Calculated properties

compound; space group; system; method; remark; result; measured
ZnPbPAs; R3m; -; WC; -; "D(E) averaged from about 0.2 eV below to about 0.2 eV above EF 0.188 states/eV per atom; mean Fermi velocity ⟨vF⟩ 4.769 10⁵ m/s"; -
TaNbC2; R-3m; -; PBEsol; -; average volume per atom 11.0 Å^3/atom; -
NaYO2; I4_1/amd; on the lattice of NaLuO2; rSCAN; -; calculated direct gap Eg,dir 4.979 eV; -
NdZnSbO; P4/nmm; -1.5% biaxial strain in the (001) plane; LDA; -; "D(E) averaged from about 0.2 eV below to about 0.2 eV above EF 2.686 states/eV per atom; electron spin polarization in an energy window around EF 95.40 %; maximum site-projected spin moment 2.953 μB; strain energy Es 4.171 meV/atom; average in-plane stress (σxx + σyy)/2 (tensile > 0) -2.098 GPa"; -
GeSb2Se2Te2; Imm2; at 1 GPa; r2SCAN; -; average volume per atom 29.3 Å^3/atom; -
body-centered cubic Ag; -; -; revPBE; -; "D(E) averaged from about 0.2 eV below to about 0.2 eV above EF 0.283 states/eV per atom; mean Fermi velocity ⟨vF⟩ 14.12 10⁵ m/s; elastic stiffness constant C11 71.87 GPa; elastic stiffness constant C12 75.95 GPa"; -
GeSi2; C2/m; +1.5% uniaxial strain along [100]; Tersoff (force field); -; "strain energy Es 2.057 meV/atom; axial stress under uniaxial loading (tensile positive) 2.116 GPa"; -
La2NiSiO6; P4/mmm; -; PBE; not the ground state; total magnetic moment per atom 0.06 Bohr magnetons per atom; -
ordered TiGa0.5Al0.5; P4/mmm; -; LDA; -; softest optical mode frequency at q = 0 (negative if unstable) 158.8 cm^-1; -
GaBN2; P-62m; -; LDA; doubtful: it includes the strain energy of another functional's geometry; E_form -0.78 eV atom⁻¹; -
2H-MoTe2; -; +3.6% uniaxial strain along [1-100]; vdW-DF-cx; -; electron band mass 0.57 mₑ; -
TiSiO4; Pmn2_1; -; PBEsol; -; "calculated density 4.256 g/cc; mean nearest-neighbour distance 1.824 Å; lattice parameter a 2.807 Å; b 8.892 Å; length of lattice vector c 4.375 Å; average nearest-neighbor distance at the 6-coordinate Ti site 1.939 Å"; -
cubic Laves phase LaAl2; Fd-3m; -; PET-OMAD-S (machine-learned potential); -; E_form -0.45 eV atom⁻¹; formation enthalpy = -150.7 kJ/mol, or -0.5206 eV/atom
Ge2Si5C5; Cm; -; SevenNet-0 (machine-learned potential); without LO-TO splitting; highest Γ-point phonon frequency 1237 cm^-1; -
NaAlH4; I-4m2; -; HSE06@PBE; -; calculated direct gap Eg,dir 3.210 eV; -
anatase IrO2; -; -; MACE-MPA-0 (machine-learned potential); -; θD from the mean sound velocity 288.1 K; -